Simulation summary

crystal & symmetry & system & functional & remark & result & expt. \\
\hline
Ga2 Pd1 Sc3 & P4/mmm, no. 123 & - & HSE06 & - & D(E) averaged from about 0.2 eV below to about 0.2 eV above E_F 0.281 states/eV per atom & - \\
Ba1 N4 Sn2 Sr1 & I-4, no. 82 & uniaxial strain ∥ [110]: +1% & vdW-DF-cx & - & mean atomic volume 17.8 Å3/atom & - \\
Au2 Mg1 O2 Se2 Sr2 & I4/mmm, no. 139 & - & PBEsol & - & K_0 81 GPa & - \\
Cd1 Se2 Te1 Zn2 & Cmc21, no. 36 & - & PBEsol & - & K_0 55 GPa & - \\
Pd1 Pt1 Sr2 & R3m, no. 160 & - & PBEsol & - & minimum optical phonon frequency ω_min at the Γ point (imaginary modes negative) 76.65 cm⁻¹ & - \\
F6 Mo1 Sr1 & P312, no. 149 & - & BLYP & - & magnetic moment 0.25 Bohr magnetons per atom & - \\
C1 N2 Ni1 & Cmcm, no. 63 & - & r2SCAN & - & E_f 0.02 eV atom⁻¹ & - \\
pyrochlore Sc2Si2O7 & Fd-3m, no. 227 & ε_biax = -2% in the (111) plane & HSE06 & - & calculated E_g (direct) 5.746 eV & - \\
C2 P1 Sn1 Ta4 & P-6m2, no. 187 & - & HSE06 & - & E_f -0.68 eV atom⁻¹ & - \\
Cr1 Rh1 & Pmma, no. 51 & - & MS-B86bl & - & E_f 0.01 eV atom⁻¹ & - \\
Br2 Ca1 Cl2 Li2 & Cmmm, no. 65 & - & PBEsol+D3(BJ) & without LO-TO splitting & maximum zone-center phonon frequency (no LO-TO splitting) 344 cm⁻¹ & - \\
Ga1 Mg1 Rh2 & Fm-3m, no. 225 & - & LDA & - & D(E) averaged from about 0.2 eV below to about 0.2 eV above E_F 0.285 states/eV per atom; ⟨v_F⟩ 7.858 10⁵ m/s & - \\
Bi1 F2 O2 Y1 & P-4m2, no. 115 & - & r2SCAN & - & E_f -3.03 eV atom⁻¹ & - \\
CaAuAgGe2 & I-4m2 & - & HISS+SOC & - & mean atomic volume 20.2 Å3/atom & - \\
Nb3CoAl3Ge2 & P-62m & - & PBEsol & - & E_f -0.43 eV atom⁻¹ & - \\
Ag2In2Se3Te & C2 & - & r2SCAN+D3(BJ)-ATM & - & calculated band gap E_g 0.44 eV & - \\
In3 Pd1 Zn4 & P4/mmm, no. 123 & - & HSE06 & without LO-TO splitting & maximum zone-center phonon frequency (no LO-TO splitting) 170 cm⁻¹ & - \\
Mg3 O4 Zn1 & P-6m2, no. 187 & ε_biax = +0.75% in the (0001) plane & rigid-ion Morse (force field) & - & energy relative to the unstrained structure 1.012 meV/atom; avg. in-plane stress (+ = tension) 1.900 GPa & - \\
Mg4Pt3AuGa2 & C2 & +3% biaxial strain in the (001) plane & r2SCAN & - & lattice constant a 9.132 angstrom; b 5.646 angstrom; length of lattice vector c 8.134 angstrom; density 9.244 g/cm³; average nearest-neighbor distance 2.617 angstrom; minimum distance from Mg to its nearest neighbors 2.788 angstrom & - \\
Bi1 Cr1 F6 & R-3, no. 148 & - & PBEsol+U & - & magnetic moment 0.38 Bohr magnetons per atom & - \\
H5 K1 Na2 Zn1 & Immm, no. 71 & ε_biax = -1% in the (001) plane & r2SCAN & - & lattice constant a 3.614 angstrom; b 5.722 angstrom; length of lattice vector c 11.03 angstrom; density 2.263 g/cm³; average nearest-neighbor distance 2.068 angstrom; minimum distance from K to its nearest neighbors 2.760 angstrom & - \\
Hf1 O3 Y2 & I4/mmm, no. 139 & in the unit cell of Y2HfN3 & r2SCAN & - & D(E) averaged from about 0.2 eV below to about 0.2 eV above E_F 0.359 states/eV per atom; free-carrier plasma energy averaged over all directions 5.556 eV; ab-plane unscreened plasma frequency 6.573 eV; ρ_0λ averaged over transport directions 11.96 10⁻¹⁶ Ω m²; basal-plane resistivity scaling figure of merit (ρ_0λ) 9.020 10⁻¹⁶ Ω m²; ρλ figure of merit for c-axis transport 34.29 10⁻¹⁶ Ω m² & - \\
LaAl2Si2 & P-3m1 & +3% biaxial strain in the (0001) plane, other dimensions held & PBEsol+D3 & - & D(E) averaged from about 0.2 eV below to about 0.2 eV above E_F 0.384 states/eV per atom; energy relative to the unstrained structure 19.30 meV/atom; avg. in-plane stress (+ = tension) 4.620 GPa & - \\
Ga1 Ge1 K1 S3 Se1 & P1, no. 1 & - & r2SCAN & - & m_e* 0.60 m_e & - \\
Bi1 Sb1 Zr2 & R3m, no. 160 & uniaxial strain ∥ [0001]: -1.5% & PET-MAD-S 1.6 (machine-learned potential) & without LO-TO splitting & maximum zone-center phonon frequency (no LO-TO splitting) 209 cm⁻¹ & - \\
Mg2 N2 O1 S1 Sc2 & I4/mmm, no. 139 & - & HISS & - & m_e* 0.35 m_e & - \\
Cu1 Zn1 Zr4 & P4/mmm, no. 123 & - & r2SCAN & - & mean atomic volume 19.8 Å3/atom & - \\
Bi1 F6 Sc1 & R-3, no. 148 & - & PET-MAD-S 1.6 (machine-learned potential) & - & E_f -3.39 eV atom⁻¹ & - \\
Ca1 S5 Ti2 & C2, no. 5 & - & GFN1-xTB (tight binding) & - & mean atomic volume 17.7 Å3/atom & - \\
Mg1 O5 Zn4 & I-4, no. 82 & - & PBEsol+D3(BJ) & - & calculated band gap E_g 1.12 eV & Zn0.8Mg0.2O (alloy, wurtzite, P63mc): optical gap 3.75 eV (film, 300 K, nominal composition, Mg fraction 0.1725 by EDX, Tauc plot of absorption) \\
Cu1 Ta2 & I4/mmm, no. 139 & - & HSE12s & - & minimum optical phonon frequency ω_min at the Γ point (imaginary modes negative) 98.64 cm⁻¹ & - \\
MgAlInS4 & P222 & - & PET-OMat-S (machine-learned potential) & - & Θ_D (elastic) 307.4 K & - \\